compound  space group  case  functional  remark  result
calcium mercury antimonide (Ca4Hg3Sb)  I4/mmm  (100) surface  r2SCAN meta-GGA  -  surface energy γ 0.66 J m⁻²
yttrium hafnium nitride (Y5HfN4)  C2/m  -  r2SCAN meta-GGA  -  elongation of the equilibrium crystal habit 1.03; equilibrium morphology flatness 1.177; largest {hkl} Wulff area fraction 51 %; surface energy weighted by Wulff facet area fractions 0.95 J m⁻²; formation energy of a 5 nm nanoparticle -1.340 eV per atom; Wulff shape sphericity Ψ 0.84
Pd3Sn2  Ibam  (010) surface, slab: large  the study of adsorption in HSE06+D4 (starting from r2SCAN's structures)  -  HSE06-D4 adsorption energy of CO -0.634 eV
Nd3SbO7  Cmcm  -  DD-r2SCANH  4f levels left out  theoretical band-gap energy 5.53 eV